Calculations on one cadmium atom on free-standing graphene with a six-atom hole (one ring) whose 6 rim atoms each carry one fluorine atom (adsorbed state, relaxed) with r2SCAN+rVV10 (remark: this method missed its lab check) yield a distance from the sheet's mid-plane of 3.75 Å.
With r2SCAN+rVV10, we obtain for one S atom on free-standing graphene with a V_6 pore whose 6 edge carbons are each capped by one F (as landed) a distance from the sheet's mid-plane of 1.82 Å, a Bader charge of S of -0.01 e, a magnetic moment in the PAW sphere of S of 0.00 μB, a shortest distance from the guest S to the sheet's C of 1.81 Å, a largest displacement of an atom of the sheet of 0.74 Å and a net spin moment of 0.00 μB.
With r2SCAN+rVV10, we obtain for one calcium atom on an unsupported, defect-free monolayer of GaS (at the transition state for crossing the sheet) a distance from the sheet's mid-plane of 0.26 Å, a Bader charge of Ca of 1.34 e, a Hirshfeld moment of Ca of 0.00 μB, a net spin moment of 0.0 μB, a shortest Ca-S distance of 2.72 Å and a shortest Ca-Ga distance of 2.74 Å.